First-principles data

crystal & symmetry & case & functional & remark & result \\
\hline
Zr-substituted wurtzite Al0.75Sc0.25N (cation-site fraction 6.25%) with compensating cation vacancies (cation-site fraction 2.08%) & - & (0001) epitaxial film, biaxial strain of -3%, alloy modelled by one Al32Sc12Zr3N48 SQS, spatially uniform P reversal passing through hexagonal BN-like layers & r²SCAN+rVV10 & - & volume per cation site (at the transition state) 20.62 Å³; c/a ratio (at the transition state) 1.484; calculated band gap (at the transition state) 2.14 eV \\
Si & Fd-3m, cubic & cleavage through a sheet of interstitial Cu in the (111) plane, 1 Cu per 4 primitive in-plane unit cells (planar density 1.95 × 10¹⁴ cm⁻²), electrically neutral cell, fracture plane between layers initially 2.36 Å apart & PBEsol on rescaled r²SCAN geometries & not checked against measurements; may depend on the slab's thickness; less certain, as the guest may lift the face's reconstruction & change in the relaxed work of separation per Cu atom (its segregation energy from the crystal to the new surface, negative if it embrittles) -1.25 eV; relative change in the relaxed work of separation (from the pure crystal's) -13.7 % \\
the reaction Si2Cl6* → SiCl2SiCl3* + Cl* on Ni/Si-terminated NiSi(111) precovered with 1.9 (EtCp) per nm² & - & 1.54 nm² cell & harmonic transition-state theory on rev-vdW-DF2 & this method missed its lab check on clean surfaces' barriers; the barrier may be too low, as DFT didn't follow the whole path; may be too fast, as any rise to the separated fragments isn't counted & log10 of the forward rate constant in s⁻¹ (200 °C) 7.5; log10 of the forward rate constant in s⁻¹ (300 °C) 8.5; log10 of the forward rate constant in s⁻¹ (400 °C) 9.3; log10 of the reaction probability per collision from the gas (300 °C, if the layer doesn't block it) -3.5 \\
Si0.5Ge0.5(100) with Si–OH and Ge–H on every dimer, alternating sides along the dimer row & - & S atom (in F4S, which has no bond to the surface; bonded to 4 F) of reacted SF6 (split into F4S (with no bond to the surface) and 2 × F (on Si)), adsorption density 0.82 nm⁻² & r²SCAN ΔSCF on r²SCAN+rVV10 geometries & not checked against measurements; one random arrangement of the alloy; other products may be lower & initial-state part of the S 2p3/2 shift (relative to S bonded to 6 F in gaseous SF6) -3.50 eV \\
amorphous Ga2O3 & - & H atom (neighbours Ga at 1.70 Å (which has 4 O), Ga at 1.71 Å (2 O); nearest O at 2.37 and 2.58 Å) at an O vacancy holding one H (charge 0; as H on metal; the missing O was bonded to 3 Ga; nearest metals Ga at 1.9 Å, Ga at 2.2 Å, Ga at 2.3 Å, Ga at 3.0 Å and Ga at 3.5 Å) & DFT-r2SCAN & a learned potential made the glass; this form is never the stable one in HSE06 & net s spin on the atom (in its PAW sphere) 0.025 electrons \\
BN & F-43m & C on B's site next to O on N's site, charge +1, spin 1/2, about C3v symmetry, nucleus: B with 4 N at 1.54 to 1.58 Å, 2.33 Å from the atom with the most spin, mean of 3 alike & r²SCAN on HSE06 geometries & - & quadrupole coupling eQVzz/h of ¹¹B 0.54 MHz; net spin on the atom (in its Voronoi cell) 0.025 electrons \\
amorphous indium zinc oxide with an atomic In:Zn ratio of 1:5 & - & O atom (neighbours Zn at 1.94 Å (which has 3 O), Zn at 1.97 Å (4 O), Zn at 2.04 Å (4 O), In at 2.14 Å (5 O); 2.63 Å from the defect) at interstitial H (charge -1; as H on metal; nearest metals Zn at 1.6 Å, Zn at 1.6 Å, Zn at 2.6 Å, Zn at 2.7 Å and Zn at 2.9 Å) & DFT-r2SCAN & not checked against measurements; a learned potential made the glass; the structure isn't a minimum in HSE06; usually not the lowest form at this charge; includes a lasting rearrangement of the glass; without the cell's charged background, about 0.2 eV higher per unit of positive charge; with the core hole its sign may differ & initial-state O 1s binding-energy shift (relative to its element's mean in the defect-free film) -0.06 eV; initial-state O 1s binding-energy shift (relative to the same atom without the defect) -0.28 eV \\
amorphous InGaZnO4 with 6.9 OH/nm² & - & band of the Al-Cl stretch of Cl bonded to Al (one mode per cell) at the reacting site after the step O-AlCl2* + H2O → O-AlCl(OH)* + HCl (earlier: AlCl3 monomer binds at O-H and loses Cl as HCl), A_cell = 1.2 nm² & rev-vdW-DF2 & not checked against measurements; one small patch, and a learned potential made the glass; the product may have lower forms & infrared intensity (per cell, field normal to the surface) 20 km/mol \\
Cl substituting for Si at the coincidence interface of tetragonal MoSi2(110) with two sheets of graphene & - & one solute atom per 0.71 nm², matched at 4:13 surface cells, rotated by 13.9°, graphene strained by 2.1% and 1.8% & r²SCAN+rVV10 & not checked against measurements; an idealized interface, with no sites tried inside the graphene & free-surface segregation energy from a substitutional site in bulk MoSi2 (negative if bound) (solute on the MoSi2 fracture surface) -4.93 eV \\
cubic diamond (C) & - & substitutional Na impurity (Na_{C}), q = 0, S = 3/2, approximately T_d symmetry & PBEsol on HSE06 geometries & - & net spin on all the C atoms 2.84 electrons; net spin on all the Na atoms 0.16 electrons \\
the reaction TiO(CH3CH(CH3)O)3* → TiO(CH3CH(CH3)O)2* + CH3CH(CH3)O* on N/Ti-terminated TiN(100) & - & - & harmonic transition-state theory on r²SCAN+rVV10//rev-vdW-DF2 & the same calculation in rev-vdW-DF2 missed its lab check on barriers & log10 of the forward rate constant in s⁻¹ (200 °C) -3.4; log10 of the forward rate constant in s⁻¹ (300 °C) -0.5; log10 of the forward rate constant in s⁻¹ (400 °C) 1.5; log10 of the backward rate constant in s⁻¹ (300 °C, per site at unit coverages) 7.1 \\
SiC & P63mc, hexagonal & P on Si's site at the C core of the basal 90° Shockley partial, 4H polytype, Burgers vector 1/3⟨1-100⟩, line along ⟨11-20⟩, glide plane (0001), core structure: glide set, with the single-period reconstruction, one defect per 12.3 Å of line & DFT-r2SCAN & this method missed its lab check in Si; the clean core has a lower form, which was corrected for & binding energy to the dislocation (positive if they attract, charge +1) 0.30 eV \\
W(110), with half a layer of O in threefold hollows (2×1) & - & recoil ejection of WO from the surface, kick along the outward normal to the group WO as a whole with ligands that it shared with its neighbours, which has 10 W-W and 2 O-W bonds to the surface and whose W lies 1.20 Å below the highest atom, 1.13 nm² cell at 0 K, one trajectory after a recoil of 10.74 eV, the departing fragment being the kicked atoms with any ligands that hung on them, less any that have broken away & r²SCAN molecular dynamics & - & force pulling the departing fragment back (at 202.41 fs) -1.20 eV/Å; force pulling the departing fragment back (at 268.41 fs) 0.42 eV/Å; force pulling the departing fragment back (at 349.4 fs) -0.95 eV/Å \\
HfO2 & Pca21 & Ti on Hf's site next to interstitial H, charge 0, C1 symmetry, local vibrational mode: the 2nd highest of 3, a bend or wag of H across its bond to O & DFT-r2SCAN & - & isotope shift of the harmonic wavenumber (¹⁸O in place of ¹⁶O at an O 0.97 Å from the defect's H) -1.1 cm-1 \\
adsorbed Ag 5-mer on O-modified Mo(110) (2×1 adlayer, θ = 1/2, threefold-coordinated sites) & - & most favorable adsorption geometry found, cluster unreacted with the surface & RPBE & the same calculation in r2SCAN+rVV10 missed its lab check; a larger cell may hold a lower, longer shape; rests on an intact structure that is metastable against reacting with the surface; a cluster changed between flat and heaped in this method; the flat form isn't level & energy to split into adsorbed clusters of 3 and 2 atoms -0.07 eV \\
amorphous InGaZnO_x (In/Ga/Zn molar ratio 1/4/1) & - & O atom (bonded to 1 In, 1 Ga and 1 Zn; 3.38 Å from the defect) at interstitial H (charge -1; as a hydroxyl; nearest metals Ga at 2.5 Å, In at 2.7 Å, In at 2.8 Å, In at 3.2 Å and Ga at 3.2 Å) & DFT-r2SCAN & not checked against measurements; a learned potential made the glass; metals trap two of the electrons, and in HSE06 such forms are almost never as stable as charge +1; without the cell's charged background, about 0.2 eV higher per unit of positive charge; with the core hole its sign may differ & initial-state O 1s binding-energy shift (relative to its element's mean in the defect-free film) -0.29 eV; initial-state O 1s binding-energy shift (relative to the same atom without the defect) 0.04 eV \\
Pca2₁ ZrO2 with 12.5% Ce on the cation sites & - & Zr28Ce4O64 SQS supercell, one configuration, matched to the polar phase's (001) plane at -2% biaxial strain, own lowest-energy orientation & DFT-r2SCAN & not checked against measurements & shortest edge of the pseudocubic cell 5.021 Å; middle edge of the pseudocubic cell 5.217 Å; longest edge of the pseudocubic cell 5.348 Å \\
Si0.75Ge0.25(001)-2×1 (clean) & - & band of the rock of PH2 bonded to Si (one mode per cell) at the reacting site after the step PH3(g) → PH2* + H* (at the two atoms of one dimer (bare Si and bare Si)), A_cell = 2.4 nm² & DFT-PBEsol & the product may have lower forms & harmonic wavenumber 659 cm-1 \\
Lu7Pd2Te2 (lutetium palladium telluride) & Imm2, orthorhombic & relaxed using the r2SCAN functional, a the shortest axis and b the longest & r²SCAN + Boltzmann transport with a constant relaxation time & this method missed its lab check on Hall coefficients for a constant mean free path; so anisotropic that a polycrystal's value can lie far from the mean & ordinary weak-field Hall coefficient at 295 K (negative if electron-like) (field along a) 0.374 ×10⁻¹⁰ m³/C; ordinary weak-field Hall coefficient at 295 K (negative if electron-like) (field along b) -4.03 ×10⁻¹⁰ m³/C; ordinary weak-field Hall coefficient at 295 K (negative if electron-like) (field along c) -2.83 ×10⁻¹⁰ m³/C; ordinary weak-field Hall coefficient at 295 K (negative if electron-like) (averaged over directions) -2.16 ×10⁻¹⁰ m³/C \\
rhombohedral Sb2Te3 & R-3m & Pt on Sb's site & DFT-HSE06 & an unsure finite-size correction; spin-orbit coupling matters here, and is left out; less sure for a partly filled d or f shell; a lower state may be missing; a charge may not be stable; this method missed its lab check & transition level above valence band (+1/-1) 0.11 eV; transition level below conduction band (+1/-1) 0.37 eV \\
zircon-type HfSiO4 & - & N at the O position next to P at the Si position (N_{O}–P_{Si}), charge -1, spin 1/2, about C1 symmetry, nucleus: O with 1 Si at 1.61 Å and 2 Hf at 2.18 to 2.19 Å, 2.19 Å from the atom with the most spin, the higher in isotropic coupling's size of 2 such & DD-PBE0 on HSE06 geometries & this charge is never the stable one; the sign means little, as η is near 1 & quadrupole coupling eQVzz/h of ¹⁷O -2.76 MHz \\
TaN (tantalum nitride) & P-62m, hexagonal & B at an interstitial site (B_{i}), energetically preferred site, relative to α-B (rhombohedral) & RPBE on rescaled r²SCAN geometries & not checked against measurements & solution energy (without zero-point energy) 3.09 eV \\
Pb adatom on Pt(100) & - & - & DFT-PBEsol & the same calculation in r2SCAN+rVV10 missed its lab check on barriers & hopping diffusion barrier in the easiest direction 0.653 eV; barrier for exchange with a surface atom 1.046 eV \\
inward hopping of F at the Sc termination of ScSi(010) & - & axes c < a < b, the most weakly bound atom of an adsorbed layer of 10.3 F atoms/nm² (6 per cell), with the others left on the surface, from its most stable site up to 2.15 Å deep to that 2.15 to 4.3 Å deep & rev-vdW-DF2 + harmonic transition-state theory & not checked against measurements; metastable, as a structure with another adatom moved lies lower; a whole plane shifted sideways, so it may depend on the slab's size; a lower minimum on the outer side makes the barrier from there higher; the saddle leads to a state with a displaced host atom; the saddle leads to a state with another adatom moved & log10 of the rate constant in s⁻¹ (200 °C) -0.1; log10 of the rate constant in s⁻¹ (300 °C) 2.1; log10 of the rate constant in s⁻¹ (400 °C) 3.7 \\
heavily antimony-doped ZnSe (F-43m, 1.4×10²¹ dopant atoms/cm³ on 6.25% of the selenium sites) & - & periodic dopants in charge state q = 0, undoped lattice parameters from r2SCAN, w/o SOC & LAK on r²SCAN geometries & not checked against measurements; its carriers are neither clearly free nor bound & shift of the conduction band edge on doping (aligned at the host's cores) 0.194 eV; spectral weight kept by the conduction band edge 94 %; share of the conduction band edge on Sb 2.7 %; spin splitting of the conduction band edge (minority minus majority) 0.014 eV \\
amorphous indium zinc oxide with an atomic In:Zn ratio of 2:1 & - & Zn atom (bonded to 4 O at 1.88 to 1.99 Å), no defects, quench #7 & LAK on r²SCAN geometries & such values missed their lab check; a learned potential made the glass & quadrupole coupling C_Q of ⁶⁷Zn -21.8 MHz \\
TiSi2 (titanium silicide) & Fddd, orthorhombic & Ar trapped at a vacancy of Ti & r²SCAN+rVV10 on rescaled r²SCAN geometries & not checked against measurements; the small cell strains the interstitial, raising its energy & log10 of the vacancies per host atom needed to trap half of the Ar (100 °C) -42.2; log10 of the vacancies per host atom needed to trap half of the Ar (400 °C) -23.7; log10 of the vacancies per host atom needed to trap half of the Ar (800 °C) -15.2 \\
the gas-phase silylation ReCl5 + SiH4 → Re(SiH3)Cl4 + HCl & - & - & r²SCAN-D4//ωB97X-D3(BJ) & not checked against measurements; strong spin-orbit coupling is left out & activation enthalpy at 298 K (from separated reactants, triplet path) 85.4 kJ/mol \\
crystalline SiO2 in the α-cristobalite form, (101) face, with 4.9 F atoms/nm² & - & ligand transfer F* + AlF(CH3)2 → CH3* + AlF2(CH3), which hands CH3 to a top Si atom (originally bonded to 3 O and 1 F), A = 1.63 nm² per surface cell & RPBE//r²SCAN+rVV10 & not checked against measurements & adsorption energy before reaction (negative if bound) 0.04 eV; reaction energy (from the separated reactants to the separated products) -0.56 eV; reaction energy (from the separated reactants to the adsorbed products, before desorption) -0.57 eV; desorption energy of the gaseous product 0.00 eV \\
wurtzite GaN & - & S at the N position next to the N vacancy (S_{N}–V_{N}), spin-1/2 center with charge +1 and roughly C1 symmetry & r²SCAN on HSE06 geometries & - & net spin on all the Ga atoms 0.62 electrons; net spin on all the N atoms 0.38 electrons; net spin on all the S atoms 0.00 electrons \\
SiH3N(CH3)2 adsorbed on Co/Si-terminated CoSi(100) precovered with 1.9 (Cp) per nm² & - & 1.56 nm² cell & RPBE//rev-vdW-DF2 & the same calculation in rev-vdW-DF2 missed its lab check on clean surfaces; it may split as it lands; an adsorbed state may be short-lived; the clean surface's cell may differ in width & change in adsorption energy from the clean surface (positive if weaker) 0.39 eV \\
the aqueous cleavage of the Ge-O bond of Ge(OGeH3)2(OH)-OGeH3 (a cluster model of GeO2) by HF with H3O⁺ & - & 3 further explicit waters, etchant at 1 mol/L, its parts already together, an alternative to the lowest path found, associative path & r²SCAN-D4/SMD//B3LYP-D4 & this method missed its lab check & Gibbs energy barrier at 25 °C (largest rise from the reactants or any minimum reached first) 35.0 kJ/mol \\